{"compound": "fluorite-type PtSn2", "method": "r²SCAN+rVV10", "theoretical band gap [eV]": 0.0}